DFT results

Formula & Space group & Functional & Band centre from the valence band top (filled shells, Te 5p) [eV] \\
\hline
RbNdTe2 & R-3m & r2SCAN+rVV10 & -1.49 \\